Simulation summary

We ran hybrid DFT (HSE06) on the (11$\bar{2}$0) face of GaInAg$_2$Y$_4$ in R$\bar{3}$m, No. 166 (t$_{film}$ = 7.7 Å) and found that its work function φ is 3.73 eV.

We ran DFT (r2SCAN) on the (001) surface of Hf2Zn3 in Cmcm (8.4 Å film) and found that its work function φ is 4.37 eV.

When the (001) face of MoTa$_3$ in P4/nmm, No. 129 (t$_{film}$ = 13.0 Å) is calculated with DFT (PBEsol), the work function φ is 4.03 eV.

When the (100) face of Ga$_2$V$_3$ in P4/mbm, No. 127 (t$_{film}$ = 13.0 Å) is calculated with hybrid DFT (HSE06), the work function φ is 4.29 eV.

When the (10$\bar{1}$0) face of CoRh$_5$ in P$\bar{3}$m1, No. 164 (t$_{film}$ = 6.9 Å) is calculated with r2SCAN+rVV10 (remark: doubtful), the work function φ is 4.78 eV.

We ran DFT (PBEsol) on the (001) face of NiRhY$_4$ in C2/c, No. 15 (t$_{film}$ = 5.0 Å) and found that its work function φ is 3.03 eV.

When the (001) face of Ir$_3$Cr in Pmmn, No. 59 (t$_{film}$ = 9.3 Å) is calculated with TM, the work function φ is 5.24 eV.

When the (111) surface of Hf3Si in Pm-3m (9.7 Å film) is calculated with GAM, the work function φ is 4.03 eV.

We ran r2SCAN+D3(BJ)-ATM on the (110) face of Al$_4$ScY$_3$ in P4/mmm, No. 123 (t$_{film}$ = 9.9 Å) and found that its work function φ is 3.22 eV.

We ran DFT (LDA) on the (10$\bar{1}$0) face of Al$_2$Ir$_3$Mn in P$\bar{3}$m1, No. 164 (t$_{film}$ = 14.7 Å) and found that its work function φ is 5.00 eV.

When the (100) face of CuNiSc in Cmcm, No. 63 (t$_{film}$ = 7.9 Å) is calculated with HSEsol, the work function φ is 3.96 eV.

We ran MS-B86bl on a 2D slab of PtTaSe$_5$ in Cmcm, No. 63 (2 monolayers) (remark: doubtful) and found that its work function φ is 5.27 eV.

We ran DFT (r2SCAN) on a 2D slab of MoTaTe$_4$ and found that its work function φ is 5.04 eV.

When a (100) film of Ca2Cu2Ga (about 8 Å thick, with Ba for the outermost Ca) is calculated with AM05, the work function φ is 1.16 eV.

We ran hybrid DFT (HSE06) on the (100) face of InAu$_2$Lu$_2$ in P4/mbm, No. 127 (t$_{film}$ = 3.9 Å) and found that its work function φ is 3.66 eV.

We ran DFT (PBEsol) on the (110) face of CoCr$_2$ in I4/mmm, No. 139 (t$_{film}$ = 8.5 Å) and found that its work function φ is 4.68 eV.

We ran DFT (PBEsol) on the (100) face of Al$_3$PdSr in I4mm, No. 107 (t$_{film}$ = 10.8 Å) and found that its work function φ is 3.80 eV.

When the (110) face of AlRuVTa in F$\bar{4}$3m, No. 216 (t$_{film}$ = 4.4 Å) is calculated with v2-sregTM, the work function φ is 4.49 eV.

When the (11-20) surface of Mg2YPd4Al in R-3m (9.0 Å film) is calculated with HISS, the work function φ is 3.87 eV.

We ran hybrid DFT (HSE06) on a (110) thin film of YSi$_2$ (~8 Å thick) and found that its work function φ is 3.83 eV.

When the (11$\bar{2}$0) face of LaCa$_4$Sr$_2$ in P3m1, No. 156 (t$_{film}$ = 7.8 Å) is calculated with WC, the work function φ is 1.30 eV.

When the (0001) face of AlPdMg$_2$ in P6$_3$/mmc, No. 194 (t$_{film}$ = 12.9 Å) is calculated with DFT (PBEsol), the work function φ is 3.15 eV.

We ran DFT (PBEsol) on the (110) surface of Au5Zn2Ga2 in C2/m (7.8 Å film) and found that its work function φ is 4.79 eV.

We ran TM on the (110) surface of RuPtZnAl in F-43m (17.0 Å film) and found that its work function φ is 4.89 eV.

When the (010) surface of CrSi2 in Fddd (9.5 Å film) is calculated with DFT (r2SCAN), the work function φ is 4.65 eV. As measured, CrSi2 (P6222) has a work function of 3.9 eV (approximate mid-value of reported values).

We ran DFT (r2SCAN) on the (101) face of AuScBa in P4/nmm, No. 129 (t$_{film}$ = 12.1 Å) and found that its work function φ is 2.99 eV.

We ran DFT (PBEsol) on the (110) face of FeRuTiGe in F$\bar{4}$3m, No. 216 (t$_{film}$ = 4.2 Å) (remark: doubtful) and found that its work function φ is 4.30 eV.

When the (010) surface of TiAlV2C4 in C2/m (5.9 Å film) is calculated with HSEsol, the work function φ is 4.26 eV.

When the (100) face of In$_5$Ag$_4$ in C2/m, No. 12 (t$_{film}$ = 10.0 Å) is calculated with hybrid DFT (HSE06) (remark: doubtful), the work function φ is 4.13 eV.

When the (001) surface of TiTe in Pnma (10.0 Å film) is calculated with DFT (LDA), the work function φ is 4.16 eV.

We ran r2SCAN+SOC on the (110) face of Zr$_4$ScN$_5$ in I4/m, No. 87 (t$_{film}$ = 15.2 Å) and found that its work function φ is 2.18 eV.

When the (11$\bar{2}$0) face of YBa$_2$S$_3$ in P$\bar{3}$m1, No. 164 (t$_{film}$ = 12.5 Å) is calculated with HISS, the work function φ is 1.73 eV.